Computed values

According to r2SCAN+rVV10, Ba4Ga2Te2S5 in P4/mbm has a mean Bader basin volume (Ba) of 26.3 Å³, a mean Bader basin volume (Ga) of 14.4 Å³, a mean Bader basin volume (Te) of 41.3 Å³ and a mean Bader basin volume (S) of 30.0 Å³.
At the r²SCAN level, In₂S₃ in C2/m shows a mean Bader basin volume (In) of 15.2 Å³ and a mean Bader basin volume (S) of 28.4 Å³.
According to r²SCAN, benitoite-type KMgP₃O₉ has a mean Bader basin volume (K) of 20.2 Å³, a mean Bader basin volume (Mg) of 4.7 Å³, a mean Bader basin volume (P) of 2.9 Å³ and a mean Bader basin volume (O) of 16.5 Å³.
According to r2SCAN+U, O3-type KCrO₂ has a mean Bader basin volume (K) of 15.4 Å³, a mean Bader basin volume (Cr) of 8.1 Å³ and a mean Bader basin volume (O) of 12.3 Å³.
At the r2SCAN+U level, Li3Ni2SbO6 in C2/m shows a mean Bader basin volume (Li) of 3.0 Å³, a mean Bader basin volume (Ni) of 8.7 Å³, a mean Bader basin volume (Sb) of 8.7 Å³ and a mean Bader basin volume (O) of 12.9 Å³.
At the r²SCAN level, Pd3Au2In4 in C2/m shows a mean Bader basin volume (Pd) of 18.3 Å³, a mean Bader basin volume (Au) of 21.0 Å³ and a mean Bader basin volume (In) of 17.9 Å³.
According to r²SCAN, Ni₈ZnP₂ in P-1 has a mean Bader basin volume (Ni) of 10.6 Å³, a mean Bader basin volume (Zn) of 11.2 Å³ and a mean Bader basin volume (P) of 12.2 Å³.
At the r2SCAN+rVV10 level, CrW₂Se₄S₂ in Pc shows a mean Bader basin volume (Cr) of 9.4 Å³, a mean Bader basin volume (W) of 14.0 Å³, a mean Bader basin volume (Se) of 23.2 Å³ and a mean Bader basin volume (S) of 22.5 Å³.